Computed values

Sn single atom + V_S(top) in free-standing 1T-TiS2 monolayer by HSE06+rVV10 on r2SCAN+rVV10 geometries (remark: the same calculation in r2SCAN+rVV10 missed its lab check) => energy at the most stable site relative to an adatom on the pristine sheet -0.11 eV
one Se atom on free-standing monolayer 1H-WS2 with one S vacancy in the upper face by rev-vdW-DF2 on r2SCAN+rVV10 geometries (remark: barely checked against measurements) => energy relative to an adatom on the pristine sheet, at its deepest site -3.87 eV
one W atom adsorbed on a freestanding 1H-MoS2 monolayer bearing one upper-surface V_S, at 6% biaxial tension by HSE06+rVV10 on r2SCAN+rVV10 geometries (remark: the same calculation in r2SCAN+rVV10 missed its lab check) => energy at the through-sheet saddle point with respect to an adatom on the defect-free sheet 0.58 eV